We ran HSE06 on TaNbMoCr in F-43m and found that its electronic density of states near the Fermi level (within about 0.4 eV) is 0.762 states/eV per atom.